MoO2Br2 adsorbed on a-WO₃ with 4.1 OH/nm² (W native oxide model) (slab cell with a surface area of 1.46 nm²) was studied in r²SCAN+rVV10 (remark: one patch of a glass that a learned potential made), where its Δμz of the cell on adsorption, with z along the outward normal and positive meaning positive end outward equals 0.17 e Å, its vibrational zero-point term in the adsorption energy equals 0.02 eV and its harmonic-limit adsorption entropy at 250 °C, 1 bar equals -179 J/(mol K).

Bis(dimethylamino)dimethylsilane adsorbed on amorphous HfO₂ surface with an OH density of 6.7 nm⁻² (slab cell with a surface area of 1.19 nm²) was studied in r²SCAN+rVV10 (remark: one patch of a glass that a learned potential made), where its Δμz of the cell on adsorption, with z along the outward normal and positive meaning positive end outward equals 0.25 e Å, its vibrational zero-point term in the adsorption energy equals 0.10 eV and its harmonic-limit adsorption entropy at 250 °C, 1 bar equals -226 J/(mol K).

Within r²SCAN+rVV10, trichloro(cyclopentadienyl)hafnium adsorbed on methylated amorphous SiO₂ as a model for SiOCH, with 2.8 Si–CH₃ nm⁻² and 1.4 OH nm⁻² (slab cell with a surface area of 1.45 nm²) (remark: one patch of a glass that a learned potential made; the slab may have a lower form) is found to have a Δμz of the cell on adsorption, with z along the outward normal and positive meaning positive end outward of -0.17 e Å, a vibrational zero-point term in the adsorption energy of 0.04 eV and a harmonic-limit adsorption entropy at 250 °C, 1 bar of -206 J/(mol K).

Ethanol adsorbed on β-Si₃N₄(0001) surface with OH and NH densities of 6.0 and 6.0 nm⁻², respectively (slab cell with a surface area of 1.50 nm²) was studied in r²SCAN+rVV10 (remark: the slab has a lower form), where its Δμz of the cell on adsorption, with z along the outward normal and positive meaning positive end outward equals 0.59 e Å, its vibrational zero-point term in the adsorption energy equals 0.06 eV and its harmonic-limit adsorption entropy at 250 °C, 1 bar equals -161 J/(mol K).

Within r²SCAN+rVV10, ZrCl4 adsorbed on W(110) (clean surface) (slab cell with a surface area of 1.13 nm²) (remark: the adsorbed molecule has a nearly broken bond) is found to have a Δμz of the cell on adsorption, with z along the outward normal and positive meaning positive end outward of 0.39 e Å, an adsorption-induced change in work function, ΔW of -0.63 eV, a vibrational zero-point term in the adsorption energy of 0.02 eV and a harmonic-limit adsorption entropy at 250 °C, 1 bar of -186 J/(mol K).

H2 adsorbed on a full inhibitor layer of butanethiol (bound by BuSH + OH* → C4H9S* + H2O; 3.0 per nm²) on hydroxylated m-ZrO₂(1̄11) surface (4.5 bridging OH/nm²) (slab cell with a surface area of 1.33 nm²) was studied in r²SCAN+rVV10 (remark: the reference surface relaxed to a lower form), where its Δμz of the cell on adsorption, with z along the outward normal and positive meaning positive end outward equals 0.01 e Å, its vibrational zero-point term in the adsorption energy equals 0.12 eV and its harmonic-limit adsorption entropy at 250 °C, 1 bar equals -104 J/(mol K).

Ge2H6 adsorbed on clean Si₀.₅Ge₀.₅(100)-p(2×2) with buckled dimers (slab cell with a surface area of 1.22 nm²) was studied in r²SCAN+rVV10 (remark: one random arrangement of the alloy), where its Δμz of the cell on adsorption, with z along the outward normal and positive meaning positive end outward equals 0.38 e Å, its vibrational zero-point term in the adsorption energy equals 0.01 eV and its harmonic-limit adsorption entropy at 250 °C, 1 bar equals -154 J/(mol K).

Within r²SCAN+rVV10, ethanethiol adsorbed on Mo(110) (clean surface) (slab cell with a surface area of 1.12 nm²) is found to have a Δμz of the cell on adsorption, with z along the outward normal and positive meaning positive end outward of 0.55 e Å, an adsorption-induced change in work function, ΔW of -0.91 eV, a vibrational zero-point term in the adsorption energy of 0.04 eV and a harmonic-limit adsorption entropy at 250 °C, 1 bar of -174 J/(mol K).